Hf4NbS10 (space group C2/m) by r²SCAN+D3(BJ) → electronic density of states near the Fermi level (within about 0.4 eV) 0.264 states/eV per atom
Y3Au2Al3 (space group P-62m), Pt substitutional on Au, 25% Pt by r2SCAN → length of lattice vector a 7.154 Å, lattice constant c 4.010 Å, average distance from the dopant site to its 9 nearest neighbors 2.885 Å, lattice volume change on a per-atom basis -0.926 %
Ni2AlO4 (space group I4_1/amd), Si substitutional on Al, 1 in 4 by HISS (remark: doubtful: the run may have ended in a false, metastable or unconverged electronic or spin state) → maximum local spin moment 1.592 μ_B
Mg3Zn4O7 (space group C2), N substituting for O (site 3 of 4), 1 in 14 by HSE06 (remark: doubtful) → calculated maximum bandgap in the neighbourhood of the Fermi energy 1.979 eV
Bi4As2Se3 (space group P-3m1), Ge substitutional on As, 1 in 8 by r²SCAN+D3(BJ) (remark: doubtful) → substitutional energy 1.15 eV
ScZnIn (space group P6_3mc), neutral Zn self-interstitial, 36-atom cell by vdW-DF2 → electronic density of states near the Fermi level (within about 0.4 eV) 0.407 states/eV per atom
IrCo9 (space group P-6m2), Ni substitutional on Co (site 4 of 5), 11.1% Ni by r2SCAN → electronic density of states near the Fermi level (within about 0.4 eV) 0.832 states/eV per atom, near-EF spin polarization -56.74 %, total spin magnetic moment of the cell 15.68 μ_B, maximum local spin moment 1.973 μ_B
HfNiSi2(100) surface (space group P4/nmm), 7.3 Å film by PET-OMat-S (machine-learned potential) → surface formation energy 1.83 J/m^2
Sc4Ru3Fe(100) surface (space group I4/mmm), 11.2 Å film by r²SCAN+rVV10 (remark: doubtful) → near-EF spin polarization -13.50 %
Y2IrGe, (010)-oriented film, about 8 Å thick (on the ordered crystal's own axes), with Ni for the outermost Ir by r2SCAN → vacuum work function 3.45 eV
LaRuCo2(11-20) surface (space group R3m), 4.1 Å film by r2SCAN → mean nearest-neighbour distance 2.438 Å, slab thickness d between the centres of the outermost atoms 2.221 Å, minimum interatomic distance 2.372 Å
CoPdSb2 (space group P-3m1) by PBEsol → E_form -0.32 eV per atom
NaLi2AsO4(010) surface (space group Pmn2_1), 10.4 Å film by HISS → electron affinity 1.28 eV
SrIn2SnO6 (space group R-3), (11-20) surface, 5.5 Å film by r2SCAN → surface formation energy 1.03 J/m^2
Ta2MoO6(001) surface (space group P4_2/mnm), 8.5 Å film by r2SCAN → mean nearest-neighbour distance 1.961 Å, slab thickness d between the centres of the outermost atoms 7.198 Å, minimum interatomic distance 1.914 Å
Sc3ZnO (space group Pm-3m), neutral Ar in an interstitial position, 40-atom cell by r2SCAN → electronic density of states near the Fermi level (within about 0.4 eV) 0.507 states/eV per atom
arsenopyrite-type FeAsSe(010) surface, 14.5 Å film by WC (remark: doubtful: it includes the strain energy of another functional's geometry) → surface formation energy 1.29 J/m^2
LaNiAuSn2 (space group Cmme), Sb substituting for Sn (5-fold site), 1 in 12 by PET-MAD-S 1.6 (machine-learned potential) → substitutional energy -0.25 eV
Pt5AuZn2 (space group Pbam) by SOGGA → electronic density of states near the Fermi level (within about 0.4 eV) 0.755 states/eV per atom
Ti2Ir3Sn2 (space group R3m), (11-20) surface, 6.6 Å film by optB88-vdW (remark: doubtful: it includes the strain energy of another functional's geometry) → surface formation energy 1.44 J/m^2
SrCaCu2As2 (space group P-3m1), (11-20) surface, 8.3 Å film by SevenNet-0 (machine-learned potential) → surface formation energy 0.72 J/m^2
Ge7S2Te5 (space group Cm), Se substituting for Te (site 3 of 5), 1 in 15 by PBEsol → substitutional energy -0.25 eV
BiInO3 (space group R3c), Ge substitutional on Bi, 1 in 8 by r2SCAN → length of lattice vector a 5.844 Å, lattice constant c 14.67 Å, average distance from the dopant site to its 6 nearest neighbors 2.296 Å, lattice volume change on a per-atom basis -0.226 %
Ti2S3 (space group P-31c), neutral Ti self-interstitial, 40-atom cell by GFN1-xTB (tight binding) → electronic density of states near the Fermi level (within about 0.4 eV) 2.734 states/eV per atom
hexagonal LiO (space group P63/mmc), Rh substituting for Li (site 2 of 2), 1 in 16 by r2SCAN → maximum local spin moment 0.347 μ_B
arsenopyrite-type IrN2, Pt substitutional on Ir, 1 in 12 by r2SCAN → calculated electronic gap between occupied and empty levels 0.106 eV
Nb2VRu6Zn3 (space group Immm) by r2SCAN → speed of sound (shear waves, polycrystal) 2.959 km s⁻¹, Debye temperature derived from elastic moduli 409.3 K
CdI2-type SiS2, Rh substitutional on Si, 1 in 9 by PBEsol (remark: doubtful: it includes the strain energy of another functional's geometry) → substitutional energy 0.44 eV
AgZn4 (space group I4/m), (110) surface, 13.0 Å film by LDA (remark: doubtful: it includes the strain energy of another functional's geometry) → surface formation energy 1.24 J/m^2
YRuIn3 (space group Pm-3m), Pt substituting for Ru, 1 in 6 by SOGGA → electronic density of states near the Fermi level (within about 0.4 eV) 0.448 states/eV per atom
La6GeTe5 (space group C2/m) by r2SCAN → length of lattice vector a 7.920 Å, b-axis length 13.72 Å, lattice constant c 7.931 Å
1T-PtSe2 (space group P-3m1), vanadium substitutional on Pt, 1 in 9 by rVV10 → electronic density of states near the Fermi level (within about 0.4 eV) 0.350 states/eV per atom, near-EF spin polarization 32.27 %, total spin magnetic moment of the cell 1.7 μ_B, maximum local spin moment 1.609 μ_B